Task: estimate the DFT-r2SCAN result for the scandium gallium oxide Sc₂GaO₄ (C2/m).
Answer: net magnetic moment 0.00 μB/atom